DFT results

Formula  Symmetry  System  Method  Remark  Result
post-perovskite CaRuO3  -  -  optB88-vdW  -  DOS near E_F (about ±0.4 eV) 0.739 states/eV per atom
RuNi3Si8  Fmmm  neutral Ni interstitial, 24-atom supercell  GGA-PBEsol  -  DOS near E_F (about ±0.4 eV) 0.233 states/eV per atom
CsCl-type RhIn  Pm-3m  Si at the In position, with 3.7% silicon  HSE06 hybrid DFT  -  DOS near E_F (about ±0.4 eV) 0.431 states/eV per atom
Ta2NbMoTe8  Imm2  P at the Te position (site 4 of 4), with 12.5% phosphorus  r2SCAN+rVV10  doubtful: the cells may differ in a second way, such as a distortion that only some of them made, so their differences needn't come from the stated change  DOS near E_F (about ±0.4 eV) 0.528 states/eV per atom
Ni7Ge4  P-6m2  -  GGA-PBEsol  -  DOS near E_F (about ±0.4 eV) 0.542 states/eV per atom
CaLa2CSn  P2/m  Ga substituting for Sn, 1 in 6  DFT-LDA  -  DOS near E_F (about ±0.4 eV) 0.500 states/eV per atom
ZrAgZn2  P4/mmm  Na at the Zr position, site fraction 1/8  r2SCAN+SOC  doubtful: the average over energy may be far from the value at the Fermi level itself, and can even change the other way  DOS near E_F (about ±0.4 eV) 0.488 states/eV per atom
delafossite PdCoO2  R-3m  Na substituting for Pd, 1 in 7  r2SCAN+SOC  -  DOS near E_F (about ±0.4 eV) 0.227 states/eV per atom
Zr4CoPd  P4/mcc  neutral Pd-site vacancy, 24-atom supercell  HSE06 hybrid DFT  -  DOS near E_F (about ±0.4 eV) 0.851 states/eV per atom
CsTi5Se8  C2/m  Br at the Se position (site 3 of 4), site fraction 1/16  DFT-LDA  -  DOS near E_F (about ±0.4 eV) 0.746 states/eV per atom
IrRh2Zn  I4/mmm  -  TM  -  DOS near E_F (about ±0.4 eV) 0.824 states/eV per atom
Co7Ge4  P-6m2  Cu at the Co position (site 1 of 4), site fraction 1/21  r2SCAN meta-GGA  -  DOS near E_F (about ±0.4 eV) 0.767 states/eV per atom; electron spin polarization in an energy window around E_F -38.85 %; net μ_spin per cell 17.08 μB; largest single-site spin moment (m_max) 1.621 μB
Hf4GaN2  P21/m  neutral Hf vacancy (3-fold site), 28-atom cell  r2SCAN meta-GGA  -  DOS near E_F (about ±0.4 eV) 0.312 states/eV per atom
CaPd6In6  C2/m  neutral antisite In on the Pd sublattice (site 1 of 2), 26-atom supercell  HSE06 hybrid DFT  -  DOS near E_F (about ±0.4 eV) 0.354 states/eV per atom
Ag5In4  P-1  neutral antisite Ag on the In sublattice (next to 9 Ag and 3 In), 36-atom supercell  GGA-PBEsol  -  DOS near E_F (about ±0.4 eV) 0.323 states/eV per atom
Ca6Mg2N  Fm-3m  neutral Ca interstitial, 36-atom supercell  GGA-PBEsol  -  DOS near E_F (about ±0.4 eV) 0.812 states/eV per atom
HfNiAl5  P4/mmm  neutral Ni-site vacancy, 28-atom supercell  HSE06 hybrid DFT  -  DOS near E_F (about ±0.4 eV) 0.298 states/eV per atom
Rb2NaHgF6  I4/m  Cs at the Rb position, with 10% cesium  DFT-LDA  doubtful: the average over energy may be far from the value at the Fermi level itself, and can even change the other way  DOS near E_F (about ±0.4 eV) 0.503 states/eV per atom
LaCuGa  P31m  neutral Ga-site vacancy, 27-atom supercell  GGA-PBEsol  -  DOS near E_F (about ±0.4 eV) 0.647 states/eV per atom
ZrTa2AlC2  P63/mmc  neutral O interstitial, 48-atom cell  HSE06 hybrid DFT  doubtful: the average over energy may be far from the value at the Fermi level itself, and can even change the other way  DOS near E_F (about ±0.4 eV) 0.230 states/eV per atom
Sr2IrPt3Al4  P-4m2  neutral Pt-site vacancy (4-fold site), 30-atom supercell  r2SCAN+SOC  -  DOS near E_F (about ±0.4 eV) 0.429 states/eV per atom
Rb2LiCdF6  Fm-3m  Mg at the Li position, site fraction 1/4  r2SCAN+D4  -  DOS near E_F (about ±0.4 eV) 0.510 states/eV per atom
Cu4ZnAl3  Pmma  neutral Cu-site vacancy (site 1 of 2), 32-atom supercell  r2SCAN meta-GGA  -  DOS near E_F (about ±0.4 eV) 0.200 states/eV per atom
Hf12In3Ga  P4/mmm  neutral Hf vacancy (site 2 of 5), 32-atom cell  TM  -  DOS near E_F (about ±0.4 eV) 0.878 states/eV per atom